DFT results

HSE06 gives the uranium neptunium oxide U2Np3O10 in P-1, no. 2 a magnitude of the largest Np magnetic moment within atomic spheres of 2.67 μB and a magnitude of the largest U magnetic moment within atomic spheres of 1.70 μB. HSE06 gives CsRuS2O8 in C2/m, no. 12 a magnitude of the largest Ru magnetic moment within atomic spheres of 0.65 μB.